First-principles data

According to B2GP-PLYP-D3(BJ)//ωB97X-D3(BJ), the gas-phase dissociative ionization e⁻ + Si(GeH3)(OMe)3 → Si(OMe)3 + GeH3⁺ + 2 e⁻ (remark: not checked against measurements) has a thermochemical onset at 0 K of 11.23 eV.
At the r2SCAN + Boltzmann transport with a constant mean free path level, B2 BeTi (at the r2SCAN equilibrium geometry) (remark: not checked against measurements) shows a three-axis average of the transverse orbital MR at a field-mean free path product of 100 T nm of 1.7 %, a three-axis average of the transverse orbital MR at a field-mean free path product of 1000 T nm of 82 %, a longitudinal orbital MR (three-axis average, field × mean free path = 100 T nm) of 1.1 % and a longitudinal orbital MR (three-axis average, field × mean free path = 1000 T nm) of 23 %.
At the HSE06 + Boltzmann transport with a constant relaxation time level, MgCu2-type CaAl₂ (at the r2SCAN equilibrium geometry) (remark: the same calculation in r2SCAN missed its lab check on Hall coefficients for a constant mean free path) shows an ordinary RH at 295 K (low-field limit, negative if electron-like) of 1.77 ×10⁻¹⁰ m³/C.
At the r2SCAN with semicore states level, an amorphous ternary oxide containing indium and gallium in a mole ratio of 3 to 1 (no defects) (remark: such values missed their lab check; a learned potential made the glass) shows a ¹⁷O ⟨abs(C_Q)⟩ (mean over 4 quenched cells) of 3.56 MHz, a mean absolute ¹⁷O quadrupolar coupling constant C_Q (minimum of 4 quenched samples) of 3.40 MHz, a mean absolute ¹⁷O quadrupolar coupling constant C_Q (maximum of 4 quenched samples) of 3.67 MHz, a scatter (1σ) of the mean size of the quadrupole coupling C_Q of ¹⁷O (over 4 quenched samples) of 0.13 MHz, a mean size of the quadrupole coupling C_Q of ⁷¹Ga (mean over 4 quenched samples) of 17.7 MHz and a mean size of the quadrupole coupling C_Q of ⁷¹Ga (lowest of 4 quenched samples) of 16.4 MHz.
According to PBE0-D3(BJ)/SMD//B3LYP-D4, the aqueous cleavage of the Si-O bond of Si(OH)-O at a corner of the prism Si6O9, on the edge between its two triangles, whose other corners bear H (a cluster model of SiO2) by HF with H3O⁺ (3 further explicit waters, etchant at 1 mol/L, its parts already together, a second alternative to the lowest path found, associative path) (remark: this method missed its lab check) has a ΔG‡ at 25 °C (maximum rise in G from the reactants or any prior minimum) of 78.6 kJ/mol.
According to LAK ΔSCF on r2SCAN geometries, a hydroxyl's O at interstitial H (charge +1) in amorphous ternary oxide containing indium and gallium in a mole ratio of 1 to 1 (remark: a learned potential made the glass; without the cell's charged background, about 0.2 eV higher per unit of positive charge; some sites include a lasting rearrangement of the glass) has an O 1s core-level binding energy shift relative to the O average in the defect-free film, averaged over the 4 sites bonded to 1 In and 1 Ga of 1.23 eV.
According to CCSD(T)//PBE0-D3(BJ), the gas-phase reaction Cu(nacnac)(vtms) → Cu(nacnac) + SiMe3(vinyl) (nacnac: N,N'-dimethyl-2,4-pentanediiminato, vtms: vinyltrimethylsilane) has a BDE at 298 K of 150.8 kJ/mol.
According to transition-state theory on RPBE//r2SCAN+rVV10, the reaction O-H* + BCl3 → O-BCl2* + HCl (first ligand exchange) on hydroxylated α-Al2O3(0001), with 15.3 bridging OH per nm² (1.37 nm² cell) (remark: r2SCAN+rVV10 missed its lab check on barriers; the products lie above the transition state) has a log₁₀ of the first-order rate constant for reaction from the adsorbed state, in s⁻¹, at 100 °C of 9.0, a log₁₀ of the first-order rate constant for reaction from the adsorbed state, in s⁻¹, at 200 °C of 9.8, a log₁₀ of the first-order rate constant for reaction from the adsorbed state, in s⁻¹, at 300 °C of 10.3 and a log₁₀ of the first-order rate constant for reaction from the adsorbed state, in s⁻¹, at 400 °C of 10.7.
According to HSE06, diffusion of the Si_Zn-V_Zn complex in wurtzite zinc oxide in P6₃mc (path: the lowest for long-range travel within one plane, charge 0) (remark: a rival form or path lies close; not checked against measurements) has a lowest principal value of the migration dipole tensor, P_saddle − ⟨P_ground⟩ with the ground state averaged over its orientations (positive when it dilates the lattice) of -8.3 eV, an intermediate principal value of the saddle-point elastic dipole tensor relative to the orientation-averaged ground state (positive = expansive) of -1.1 eV and a highest principal value of the activation elastic dipole tensor (saddle point minus orientation-averaged ground state, positive for expansion) of 1.2 eV.
At the r2SCAN level, an N DB with two Al back bonds and one Ga back bond near the Si₃N₄/Al₀.₂₅Ga₀.₇₅N interfaces on the polar faces (depth 1.0 Å in the Al₀.₂₅Ga₀.₇₅N, N-polar (0001̄) face against Si₃N₄, interface 2) (remark: one site in one model; shallow levels aren't counted) shows an equilibrium trap charge state with the Fermi level at Ev of Al₀.₂₅Ga₀.₇₅N of 0.00 e and a stable charge state for the Fermi level at the Al₀.₂₅Ga₀.₇₅N conduction band minimum of -1 e.
At the r2SCAN+rVV10 level, a PbTiO₃(001) thin-film capacitor (polar tetragonal P4mm phase) with TiN(001) electrodes at zero bias (short circuit) (16 cation planes thick, ending in TiO2 below and PbO above, rock-salt TiN strained to fit the film, abrupt single-domain model, polarized toward the top interface) (remark: not checked against measurements; the electrode is strained by up to 8.1%; carriers spilled into the film in r2SCAN+rVV10, so barriers and fields reflect a pinned band edge, not the interface) shows an out-of-plane polarization at the film center normalized to the bulk value of 96 %.
According to harmonic transition-state theory on rev-vdW-DF2, the reaction Cu(acac)2* → Cu(CH3C(O)CHC(CH2)O)(acac)* + H* on Al-terminated θ-CuAl2(001) precovered with 21.9 Cu per nm² (1.83 nm² cell, acac: acetylacetonate) (remark: this method missed its lab check on clean surfaces' barriers; counts from the reactant's rearranged layer; the top may be too high, as its layer is in a higher form than the reactant's; the layer is metastable; may be too fast, as any rise to the separated fragments isn't counted) has a log10 of the reactive sticking coefficient at 300 °C of 0.0.
According to RPBE, a 2-atom Ru cluster on TiN(111), with a full layer of O in the places of the next N (lowest form found, unreacted with the surface) (remark: the same calculation in r2SCAN+rVV10 missed its lab check; rests on an intact structure that is metastable against reacting with the surface; its magnetic state differs between methods; an idealized termination) has an Eb/n relative to isolated adatoms (positive = attractive) of 0.13 eV, a dissociation energy for loss of one atom as an isolated adatom of 0.25 eV, an excess energy per atom relative to the bulk metal of 3.74 eV and an average energy per atom needed to remove all atoms of the cluster from the surface to vacuum as free atoms of 2.23 eV.
At the r2SCAN+rVV10 level, an N atom (in C4H11NSi; bonded to 2 C and Si, and to Al of the surface) of reacted SiH3(NEt2) (split into C4H11NSi (on Al and Ru) and 2 × H (on Ru)) on bare RuAl(110) surface (surface concentration Γ = 1.00 nm⁻²) (remark: other products may be lower) shows a smallest bonded N–C distance of 1.47 Å, a maximum N–C bond length of 1.49 Å, a length of the N–Si bond of 1.85 Å, a length of the N-Al bond to the substrate of 2.15 Å and a z coordinate relative to the highest non-hydrogen atom of the slab without adsorbate of 2.3 Å.
At the optB88-vdW//r2SCAN+rVV10 level, the reaction [C4H10O3P]* + Ru(dmbd)(CO)3 → [C4H10O3P]Ru(dmbd)(CO)2* + CO (Ru(dmbd)(CO)3 = tricarbonyl(2,3-dimethylbutadiene)ruthenium) at a full inhibitor layer of butylphosphonic acid (bound by BuPO3H2 + OH* → PC4H10O3* + H2O; 3.4 per nm²), less one molecule per cell, on amorphous SiO₂ film surface with an areal OH density of 4.1/nm² (in-plane cell area 1.45 nm²) (remark: not checked against measurements; a higher saddle may lie on the way; an unconfirmed saddle; one patch of a glass that a learned potential made; the reference layer relaxed to a lower form; the slab has a lower form) shows a ΔE‡ relative to the separated reactants of 0.65 eV and an ETS − EIS, with the adsorbed state as initial state (IS) of 1.81 eV.
At the r2SCAN+rVV10 level, one H2 molecule in amorphous silicon oxycarbide with 9% C and no H (modelled as Si42C10O64) (at one cell's bottleneck, in a ring of 10 Si, 1 C and 9 O atoms, centred 2.33 Å from the nearest atom of the undisturbed glass, closest contact H to O 2.20 Å, at the transition state) (remark: the glass is a bond-switching model) shows a total Bader charge of the molecule of 0.00 e, an intramolecular bond distance of 0.743 Å, a maximum host-atom displacement of 0.15 Å and a distortion energy of the glass matrix of 0.04 eV.
According to r2SCAN+rVV10, the reaction O-[C6H11]* + Ru(EtCp)2 → O-Ru(EtCp)* + [C6H11]EtCp (Ru(EtCp)2 = bis(ethylcyclopentadienyl)ruthenium) at a full inhibitor layer of 3-hexyne (bound by hexyne + H* → C6H11*; 2.7 per nm²), less one molecule per cell, on amorphous TiO₂ film surface with an areal OH density of 4.1/nm² (in-plane cell area 1.46 nm²) (remark: not checked against measurements; one patch of a glass that a learned potential made) has a final-state energy with products adsorbed, relative to reactants at infinite separation of 0.41 eV and a ΔE, separated reactants → separated products of 1.81 eV.
According to rev-vdW-DF2//r2SCAN+rVV10, the reaction C (second layer) + Ge (top layer) → C (top layer) + Ge (second layer) (direct exchange between the top two layers; the two bonded atoms swap places directly, with no adatom or vacancy to help) on H-passivated Ge(001)-(2×1) (in-plane supercell area 2.56 nm²) (remark: not checked against measurements) has a reaction energy ΔE of -0.82 eV.
At the scalar-relativistic PBE0 level, the N + K system (two neutral atoms in free space) (lowest-energy state found, with respect to the isolated atoms) (remark: not checked against measurements) shows a pair potential V(r) at r = 0.1 Å of 9890.5 eV, a pair potential V(r) at r = 0.125 Å of 6953.2 eV, a pair potential V(r) at r = 0.15 Å of 5142.1 eV, a pair potential V(r) at r = 0.2 Å of 3062.3 eV, a pair potential V(r) at r = 0.25 Å of 1939.7 eV and a pair potential V(r) at r = 0.3 Å of 1287.3 eV.
According to RPBE//rev-vdW-DF2, the dissociation of adsorbed CH₂CH into adsorbed CH₂ and CH on the Si-terminated CoSi₂(111) surface has an Ea from the adsorbed reactant of 1.73 eV.
According to harmonic transition-state theory on r2SCAN+rVV10//rev-vdW-DF2, the reaction cyclo[C(CH2)CCCCHCH]* → cyclo[C(CH)CCCCHCH]* + H* on Ru(10-15) (remark: the same calculation in rev-vdW-DF2 missed its lab check on barriers) has a log₁₀ of the forward rate constant kf (s⁻¹) at 200 °C of 7.7, a log₁₀ of the forward rate constant kf (s⁻¹) at 300 °C of 8.6, a log₁₀ of the forward rate constant kf (s⁻¹) at 400 °C of 9.3 and a lg(k_rev/s⁻¹) at 300 °C, site-normalised, unit coverages of 7.8.
At the r2SCAN+rVV10 level, perovskite SrTiO3 ((110) film clamped to the lattice of SrRuO3, space group Cc) (remark: not checked against measurements; its symmetry isn't settled) shows a computed energy band gap of 2.39 eV.
At the r2SCAN level, a Ga atom (bonded to 5 O; 2.08 Å from the defect) at an O vacancy holding one H (charge -1; as H on metal; the missing O was bonded to 2 Ga and 2 Zn; nearest metals Ga at 1.4 Å, Ga at 1.7 Å, Ga at 2.1 Å, Ga at 3.0 Å and Ga at 3.6 Å) in amorphous Ga-Zn oxide (Ga:Zn = 5:1) (remark: not checked against measurements; a learned potential made the glass; metals trap two of the electrons, and in HSE06 such forms are almost never as stable as charge +1; without the cell's charged background, about 0.2 eV higher per unit of positive charge; with the core hole its sign may differ) shows an initial-state gallium 1s core-electron binding energy minus its mean value in the film without defects of -0.17 eV and a Ga 1s binding energy shift without final-state effects, relative to the same atom in the absence of the defect of -0.27 eV.
According to LC-ωPBE-D3(BJ)/SMD//B3LYP-D4, the aqueous cleavage of the Si-O bond of Si(OH)3-OH by water (3 further explicit waters, in pure water, an alternative to the lowest path found, associative path) (remark: this method missed its lab check) has a ΔG‡ at 25 °C (maximum rise in G from the reactants or any prior minimum) of 92.5 kJ/mol.
At the PBEsol level, yttrium at a substitutional site in face-centered cubic rhodium (remark: this method missed its lab check) shows an elastic dipole P, with Pij = P δij (positive for expansion of the host) of 16.4 eV.
At the HSE06 level, tetragonal (P42/nmc) ZrO2 with Ge on 12.5% of the cation sites (stress-free, one quasi-random Zr28Ge4O64 cell) (remark: the same calculation in r2SCAN+rVV10 missed its lab check; the tetragonal cell is distorted, and is tetragonal only on average) shows a direction-averaged clamped-strain static permittivity of 34.5, a minimum principal value of the static relative permittivity tensor at fixed strain of 18.6, an intermediate principal component of the static permittivity tensor (clamped) of 33.4 and a maximum principal value of the clamped static dielectric tensor (constant strain) of 51.3.
According to transition-state theory on HSE06-D3(BJ)//r2SCAN+rVV10, the reaction N-H* + RuCpEt(CO)2 → N-RuEt(CO)2* + CpH (RuCpEt(CO)2 = dicarbonyl(cyclopentadienyl)(ethyl)ruthenium) at a full inhibitor layer of acetylacetone (enol) (bound by Hacac + NH2* → C5H7O2* + NH3; 3.4 per nm²) on amorphous Si₃N₄ with surface densities of 4.3 NH₂ and 4.3 NH per nm² (at a gas pressure of 10 Pa, in a 1.16 nm² simulation cell) (remark: not checked against measurements; from a constrained structure, not a true saddle; its edge-sharing tetrahedra may be unusually reactive; one patch of a glass that a learned potential made; the final products' energy is unknown; the slab has a lower form; with estimated vibrations) has a log10(net TOF / s⁻¹) at 150 °C, without competing reactions of -62.6, a log10(net TOF / s⁻¹) at 250 °C, without competing reactions of -51.0 and a log10(net TOF / s⁻¹) at 350 °C, without competing reactions of -43.0.
According to LDA on r2SCAN geometries, glide on (101̄0) with slip vector 1/3[1̄21̄0] in hexagonal gallium nitride in P6₃mc (cut between planes with d = 1.84 Å, hole carrier density 2×10²⁰ cm⁻³) (remark: not checked against measurements) has an unstable stacking energy, atoms relaxed only perpendicular to the fault plane of 2493 mJ/m².
At the HSE06 level, Ti on Hf's site near the interface of amorphous HfO2 on amorphous SiO2 (0.4 Å into the amorphous HfO2 from interface 2, at a site bonded to 7 O) (remark: one site in one model) shows a total spin moment in charge state -4 of 2 Bohr magnetons, a length of the shortest bond formed by the Ti atom, with O, charge state -4 of 2.136 Å, an IAO-based partial atomic charge on Ti at total charge -4 of 0.99 e and a largest atomic Hirshfeld spin population, on Ti, charge state -4 of 1.63 Bohr magnetons.
At the ωB97M-V//ωB97X-D3(BJ) level, the gas-phase dissociative electron attachment e⁻ + SiCl3(dmp) → SiCl2(dmp)⁻ (as loosely held pieces) + Cl (dmp: 3-dimethylaminopropyl) (remark: not checked against measurements) shows a thermochemical onset at 0 K of 2.58 eV.
According to one-shot HSE06 on r2SCAN+rVV10 orbitals and geometries, a freestanding (001)-oriented HfO₂ thin film 6 cation layers thick, cut from the ferroelectric orthorhombic Pca2_1 phase (polarization along c, 1 NH₂⁻ adsorbed on the positive surface and 1 H⁺ on the negative surface per 26 Å² cell) (remark: not checked against measurements; sensitive to the arrangement of H; the k-mesh can miss a band edge) has an EA (bulk band edge, positive polar face) of 0.06 eV and an electron affinity (EA) based on the bulk conduction band edge, on the face with negative polarisation charge of 1.35 eV.
According to r2SCAN+rVV10, antipolar orthorhombic (Pbca) Hf0.5Zr0.5O2 with Ca on 3.12% of the cation sites and compensating vacancies on 1.56% of the O sites (clamped to the polar phase's (001) plane at +2% biaxial strain, in its own lowest orientation, one quasi-random Zr16Hf15CaO63 cell) (remark: not checked against measurements) has a smallest of the three pseudocubic lattice parameters of 4.947 Å, a length of the middle pseudocubic axis of 5.146 Å and a maximum pseudocubic lattice parameter of 5.358 Å.